{"compound": "B2 CoFe", "system": "copper-on-cobalt substitution (CuCo), 1 in 16", "method": "DFT-PBEsol", "remark": "doubtful", "DOS within ~0.4 eV of E_F [states/eV per atom]": 0.684, "DOS spin polarization near E_F [%]": -55.45}
{"compound": "C1 Ge4 Si1", "space_group": "P3m1, trigonal", "method": "DFT-PBEsol", "DOS within ~0.4 eV of E_F [states/eV per atom]": 0.123}